tungsten trioxide [#59], tantalum-for-tungsten substitution, biaxial ε_∥ = -1% on (100), doping level 1/8 by LDA (remark: doubtful: it includes the strain energy of another functional's geometry) => substitution energy -0.59 eV
potassium sulfide [#225], arsenic-for-sulfur substitution, substitution level 1/8 by r2SCAN (remark: doubtful: it includes the strain energy of another functional's geometry) => substitution energy 3.19 eV
ZrSn2SSe5 [P3m1], In substituting for Sn (site 2 of 2), 1 in 8 by PET-OMat-S+D3(BJ) (machine-learned potential) => substitution energy 0.42 eV
ordered MoS1.25Te0.75 [#156], selenium-for-sulfur substitution (site 1 of 5), substitution level 1/20 by LDA (remark: doubtful: it includes the strain energy of another functional's geometry) => substitution energy 0.47 eV
Sn2PbO3 [#11], gold-for-tin substitution (site 2 of 2), substitution level 1/8 by r2SCAN (remark: doubtful: it includes the strain energy of another functional's geometry) => substitution energy 2.60 eV
Co2Hf [#227], nickel-for-cobalt substitution, substitution level 1/16 by RPBE (remark: doubtful: it includes the strain energy of another functional's geometry) => substitution energy -0.27 eV
ordered HgSe0.75Te0.25 [#156], silver-for-mercury substitution (site 1 of 4), substitution level 1/16 by PBEsol => substitution energy 0.37 eV
TiTaNb2C2 [P3m1], Hf substituting for Ta, 1 in 4 by PBEsol => substitution energy 0.06 eV
dhcp aluminum [#194], boron at a substitutional site (site 2 of 2), substitution level 1/36 by PBE+rVV10L (remark: doubtful: it includes the strain energy of another functional's geometry) => substitution energy 2.04 eV
PbMgSeTe [R3m], Al substituting for Pb, 1 in 7 by r2SCAN => substitution energy 1.17 eV
BiAgK2Sb2 [#115], hafnium-for-bismuth substitution, substitution level 1/4 by PBEsol => substitution energy -1.55 eV
layered hexagonal aluminum nitride, carbon-for-nitrogen substitution, substitution level 1/24 by vdW-DF2 (remark: doubtful: it includes the strain energy of another functional's geometry) => substitution energy 4.16 eV
Sn2GeSiO8 [#44], indium-for-tin substitution (site 1 of 2), substitution level 1/8 by r2SCAN+D3(BJ) => substitution energy 2.47 eV
Au2P3 [#12], cadmium-for-gold substitution (2-fold site), substitution level 1/12 by PBE => substitution energy 0.51 eV
ordered Sn0.375Si0.625 [#156], boron-for-silicon substitution (site 3 of 5), substitution level 1/20 by LDA => substitution energy 0.53 eV
ordered Ga0.5Al0.5As [#31], tin-for-aluminum substitution, substitution level 1/8 by PET-OMat-S (machine-learned potential) => substitution energy 1.19 eV